PBEsol on HSE06 geometries gives the O-O pair (O_i–O_i) in baddeleyite-type HfO2 (charge -1, spin 1/2, about C1 symmetry, nucleus: O with 3 Hf at 2.04 to 2.11 Å, 2.52 Å from the atom with the most spin) (remark: this charge is never the stable one) an isotropic hyperfine parameter a for ¹⁷O of -7.50 MHz, a ¹⁷O anisotropic hfi parameter (A∥ − a)/2 of -6.27 MHz, a ¹⁷O nuclear quadrupole coupling e²Qq/h of 0.82 MHz and a Voronoi spin population of the atom of 0.038 electrons.
r²SCAN on HSE06 geometries gives the As-Ge pair (As_Si–Ge_Si) in α-quartz SiO2 (P3221) (charge 0, spin 1/2, about C1 symmetry, nucleus: O with 1 Ge at 1.75 Å and 1 As at 1.86 Å, 1.86 Å from the atom with the most spin) (remark: this charge is never the stable one; in a test radical the isotropic part was over 25% off the all-electron value) an isotropic hyperfine parameter a for ¹⁷O of -103 MHz and a ¹⁷O anisotropic hfi parameter (A∥ − a)/2 of -50.5 MHz.